DFT results

We ran r2SCAN on Mg3Ni9C2P (space group P-3m1) and found that its mean Bader charge (Mg) is 1.60 e, its mean Bader charge (Ni) is -0.21 e, its mean Bader charge (C) is -1.09 e and its mean Bader charge (P) is -0.75 e.
When the barium platinum antimonide BaPtSb (space group P63/mmc) is calculated with r²SCAN+rVV10, the mean Bader charge (Ba) is 1.34 e, the mean Bader charge (Pt) is -1.11 e and the mean Bader charge (Sb) is -0.23 e.